{"compound": "ZnO", "system": "Al_Zn-Va_Zn associate, charge 0, spin 1/2, about C1 symmetry, nucleus: Al with 4 O at 1.73 to 1.80 Å, part of the defect, 5.26 Å from the atom with the most spin", "method": "PBEsol on HSE06 geometries", "quadrupole coupling constant C_Q(²⁷Al) [MHz]": -6.05, "Voronoi spin population of the atom [electrons]": 0.000}
{"compound": "α-Al2O3", "system": "O_i, charge +1, spin 1/2, about C1 symmetry, nucleus: Al with 6 O at 1.81 to 1.98 Å, 2.44 Å from the atom with the most spin", "method": "DD-PBE0 on HSE06 geometries", "quadrupole coupling constant C_Q(²⁷Al) [MHz]": 3.21, "Voronoi spin population of the atom [electrons]": 0.002}
{"compound": "wurtzite AlN", "space_group": "P63mc", "system": "interstitial O, charge -1, spin 1/2, about Cs symmetry, nucleus: Al with 4 N at 1.77 to 1.91 Å, 1.77 Å from the atom with the most spin", "method": "hybrid DFT (HSE06)", "remark": "this charge is never the stable one; the sign means little, as η is near 1", "quadrupole coupling constant C_Q(²⁷Al) [MHz]": 8.58, "asymmetry parameter η": 0.92}
{"compound": "4H-SiC", "system": "Al_Si-Va_C associate, 4H polytype, charge -2, spin 1/2, on the hexagonal site of Si and the quasi-cubic site of C, about Cs symmetry, nucleus: Al with 3 C at 2.05 to 2.11 Å and 1 Si at 2.64 Å, part of the defect, 2.74 Å from the atom with the most spin", "method": "r2SCAN on HSE06 geometries", "quadrupole coupling constant C_Q(²⁷Al) [MHz]": 8.37, "Voronoi spin population of the atom [electrons]": 0.093}